Calculated properties

AlF2 on Al-terminated gamma-TiAl(110) by rev-vdW-DF2 -> closest Al(ads)–Ti(surf) contact 2.62 angstrom, shortest adsorbate-surface Al-Al bond length 2.73 angstrom, closest F(ads)–Al(surf) contact 1.90 angstrom, longest aluminum-fluorine bond length in the adsorbate 1.84 angstrom
removal of one fluorine atom from an isolated GeFI molecule to leave GeI by PBE0-D3(BJ)//ωB97X-D3(BJ) (remark: not checked against measurements) -> BDE at 0 K 5.14 eV
diamond cubic elemental silicon in Fd-3m, Be_Si defect, charge -1, spin 1/2, about C3v symmetry, nucleus: Si with 1 Be at 2.20 Å and 3 Si at 2.35 to 2.37 Å, 3.65 Å from the atom with the most spin, mean of 3 alike by HSE06 (remark: probably depends on the cell's size; the isotropic part lacks core polarization) -> isotropic hyperfine constant a(²⁹Si) -5.92 MHz, A_dip(²⁹Si) (A∥ = A_iso + 2A_dip) -3.30 MHz
BCl3 on O-terminated TiN(111), with 1 ML O in the next-layer N sites and 1/3 of the O atoms capped by H, coverage 1.08 per nm², intact by vdW-DF2 (remark: an idealized termination) -> shortest bond length between an B atom of the adsorbate and an O atom of the surface 1.50 angstrom
surface reaction cyclo[C(CH3)CH2CH2CH2CH2](ads) → cyclo[C(CH3)CH2CH2CH2CH](ads) + H(ads) on PtSi(011) (Si termination, b < a < c setting) by harmonic transition-state theory on r2SCAN+rVV10//rev-vdW-DF2 (remark: the same calculation in rev-vdW-DF2 missed its lab check on barriers) -> lg(k_fwd/s⁻¹) at 200 °C 1.5, lg(k_fwd/s⁻¹) at 300 °C 3.6, lg(k_fwd/s⁻¹) at 400 °C 5.1, log10 of the site-normalized backward rate constant in s⁻¹ at unit coverages, 300 °C -1.0
appearance of F⁺ from gaseous BF3 under electron impact (co-products: BF2 + 2 e⁻) by CCSD(T)//ωB97X-D3(BJ) (remark: not checked against measurements) -> thermochemical reaction threshold ΔE(0 K) 24.65 eV
gaseous MoF3Cl3, name: trichlorotrifluoromolybdenum by ωB97M-V without VV10//ωB97X-D3(BJ) (remark: not checked against measurements) -> electronic contribution to the mean static polarizability 14.9 Å3
gaseous VMe, name: methylvanadium by CCSD(T)//ωB97X-D3(BJ) (remark: not checked against measurements; a structure keeps a stray imaginary mode) -> adiabatic IP 6.74 eV